{"formula": "AmOCl (americium oxychloride)", "case": "2D sheet", "xc": "PBEsol+U", "electron affinity χ [eV]": 4.47}